DFT results

| compound | space group | functional | result |
|---|---|---|---|
| Ti5Ta | Cm | r²SCAN | average QTAIM charge of Ti 0.31 e; average QTAIM charge of Ta -1.54 e |
| PtGeSb | P2₁/c, no. 14 | r²SCAN | average Bader volume per Pt atom 21.6 Å3; average Bader volume per Ge atom 17.1 Å3; average Bader volume per Sb atom 23.1 Å3 |
| PdCu2Au2 | Cmc21 | r²SCAN | unscreened intraband plasma energy 6.21 eV; smallest eigenvalue of the unscreened plasma frequency tensor 5.94 eV; LSPR quality factor −ε′/ε″ (λ = 633 nm) 0.54; fraction of incident sunlight absorbed by an opaque specimen 32 %; visible light transmission (VLT) through a 10 nm film 29 %; hyperbolic bandwidth 0.00 eV |
| Sr2PO3N | Pnma | r²SCAN | second-order elastic constant C11 175 GPa; second-order elastic constant C12 50.8 GPa; second-order elastic constant C13 50.8 GPa; second-order elastic constant C22 141 GPa; second-order elastic constant C23 57.7 GPa; second-order elastic constant C33 164 GPa |